First-principles data

- Be4Ga2Ge3SiN10 (P2_1): r2SCANh calculated minimum direct energy gap 4.90 eV, decomposition energy (negative if stable) 20 meV atom⁻¹
- GaNbMoO7 (P-1): r2SCAN+rVV10 calculated minimum direct energy gap 2.19 eV